At the r²SCAN level, an V atom dissolved interstitially in amorphous ZrB2 (relaxed from the largest voids, mean over sites) (remark: a learned potential made the glass) shows an atoms-in-molecules (AIM) charge on V in its relaxed site of 0.70 e, a Bader volume of V at rest of 11.5 Å³, an on-site magnetic moment of vanadium in its relaxed configuration of 0.6 μB and an equilibrium distance between V and the closest atom of 2.14 Å. At the r²SCAN level, vanadium at the zirconium position in orthorhombic zirconium disilicide (ZrSi2) (#63) shows a V Bader charge of 0.99 e, an atomic magnetic moment of vanadium of 0.93 μB, a V_rel of -9.0 Å³ and a d_min(V-Si) of 2.66 Å. According to r²SCAN, vanadium (V, which isn't a vacancy) on Si's site next to interstitial C in 4H-SiC (P63mc) (4H polytype, charge +3, on the Si site with 4 C at 1.88 to 1.89 Å, atom: V with 5 C at 1.85 to 2.10 Å and 3 Si at 2.45 to 2.55 Å, part of the defect) has a ground-state partial charge on vanadium from Bader analysis of 1.46 e. At the r²SCAN+rVV10 level, one V atom on free-standing graphene with a six-atom hole (one ring) whose 6 rim atoms each carry one F (where it lands) shows a q_Bader(V) of 1.09 e, a local magnetic moment on the V atom from Hirshfeld partitioning of 2.88 μB, a M_tot of 3 μB, a shortest V–C interatomic distance of 1.93 Å and a shortest V–F interatomic distance of 2.10 Å. At the r²SCAN level, amorphous W39Si23N38 with one W atom replaced by V (mean over sites) (remark: a learned potential made the glass) shows a q_Bader(V) of 1.19 e, a volume enclosed by the zero-flux surfaces around V of 10.4 Å³, an on-site magnetic moment of V of 0.8 μB and a nearest-neighbor distance of V of 1.99 Å.